Compound	Space group	Case	Functional	Remark	Result	experimental value
Mo4Se3Te5	Pm	at 8 GPa	DFT-LDA	doubtful: the average over energy may be far from the value at the Fermi level itself, and can even change the other way	DOS within ~0.4 eV of EF 0.344 states/eV per atom	-
ordered Si0.5Sn0.5	P6_3mc, No. 186	-	DFT-LDA	-	formation enthalpy 0.15 eV/atom	-
TiSiO4	C2, No. 5	-	TPSS	-	theoretical lowest direct band-gap energy E_dir 4.114 eV	-
Al3AsSb2	P3m1, No. 156	+1.5% biaxial strain parallel to (11-20)	PBE0	-	theoretical lowest direct band-gap energy E_dir 1.490 eV	-
In2GaAlS6	P-6m2, No. 187	-	PBE+D3	-	electron effective mass 0.09 mₑ	-
SnSi4C5	R3m	+2% biaxial strain in the (10-10) plane, other dimensions held	DFT (PBE)	-	theoretical band-gap energy 0.26 eV	-
Pb2HfTiO6	Pmm2, No. 25	+0.8% biaxial strain parallel to (001)	DFT (PBE)	-	lattice constant a 4.086 Å; lattice constant b 8.076 Å; lattice parameter c 4.235 Å; density 8.754 g/cc; average nearest-neighbour interatomic distance 2.060 Å; shortest Pb–neighbor distance in the first coordination shell 2.505 Å	-
TaSnPt2Te8	P2/m, No. 10	-	DFT (PBEsol)	-	V/N 26.8 Å3/atom	-
A-La2O3	-	uniaxial strain ε = -2% along [0001]	HSE06@PBE	-	theoretical lowest direct band-gap energy E_dir 5.868 eV	La2O3 (C-form, Ia-3): optical gap = 5.6 eV (film, onset of strong absorption, UV absorption edge)
NbN	Fm-3m, No. 225	-	PW91	-	DOS within ~0.2 eV of EF 0.531 states/eV per atom	-
SnPtTe4	P3m1, No. 156	-	TPSS	-	DOS within ~0.2 eV of EF 0.369 states/eV per atom	-
ZrO2	P42/nmc	+2% uniaxial strain along [110], other dimensions held	HSE06@PBE	-	theoretical band-gap energy 5.88 eV	unstrained ZrO2 (tetragonal, P42/nmc): band gap = 5.8 eV
NiAs-type CuSn	P63/mmc	-	PET-OMat-S (machine-learned potential)	-	second-order elastic constant C44 37.47 GPa; Poisson's ratio νH in the Hill approximation 0.316; speed of sound (longitudinal, polycrystalline) 3.634 km s⁻¹; polycrystalline transverse sound velocity 1.884 km s⁻¹; elastic-constant Debye temperature TD 233.7 K	-
Si2GeO6	C2, No. 5	-	GW (G0W0@PBE)	-	theoretical lowest direct band-gap energy E_dir 7.902 eV	-
CoNiSi2	P4/mmm, No. 123	at the lattice parameters of CoPdSi2	DFT (PBE)	-	magnetization M 0.11 μ_B/atom	-
InSe	-	atomically thin sheet	DFT (PBEsol)	-	electron affinity (EA) 3.71 eV	-